We ran HSE06 on the complex formed by Ti substituting for Si and a C-site vacancy in 4H-carborundum (4H polytype, charge +1, spin 1/2, on the hexagonal site of C and the quasi-cubic site of Si, about Cs symmetry, nucleus: Ti with 3 C at 2.00 to 2.13 Å, part of the defect and with the most spin) (remark: transition-metal guests' couplings missed their lab check; the orbital term is left out, and may be large) and found that its dipolar hyperfine constant T for ⁴⁷Ti (A∥ = a_iso + 2T) is 6.99 MHz.
When F on O's site in rutile TiO2 (space group P42/mnm) (charge 0, spin 1/2, about Cs symmetry, nucleus: Ti with 6 O at 1.91 to 2.03 Å, 3.54 Å from the atom with the most spin) is calculated with r²SCAN on HSE06 geometries (remark: hardly checked against measurements for such a metal; the orbital term is left out, and may be large; in a test radical the isotropic part was over 25% off the all-electron value), the dipolar hyperfine constant T for ⁴⁷Ti (A∥ = a_iso + 2T) is -0.52 MHz.